First-principles data

the reaction NH2* → NH* + H* on Si-terminated tetragonal MoSi2(112) precovered with 9.7 N per nm², 1.24 nm² cell / rev-vdW-DF2 (remark: not checked against measurements; the surface itself rearranges; the layer rearranges into a lower form than its reference; the layer has a lower arrangement that the search missed; may include a further rebuilding of the surface) / reaction energy (each species adsorbed separately): -0.44 eV
AlHBr* → AlBr* + H* on Mo(110) / optB88-vdW//rev-vdW-DF2 (remark: this method puts whole depositions too far uphill; a bond is so stretched that an adsorbate may be little more than its pieces) / reaction energy (each species adsorbed separately): -0.23 eV
the reaction TiBr4* + SiH3* → TiBr3* + SiH3Br* on Si-terminated C49-TiSi2(021) (axes a < c < b) / optB88-vdW//rev-vdW-DF2 (remark: this method puts whole depositions too far uphill; the surface itself rearranges) / reaction energy (each species adsorbed separately): 0.01 eV
bare Ru(0001), reaction Mo(MeCp)(CO)2(NO) → Mo(MeCp)(CO)2* + NO* (Mo(MeCp)(CO)2(NO) = dicarbonyl(methylcyclopentadienyl)(nitrosyl)molybdenum), 1.01 nm² cell / rev-vdW-DF2//r2SCAN+rVV10 (remark: not checked against measurements) / reaction energy (from the separated reactants to the adsorbed products): -3.87 eV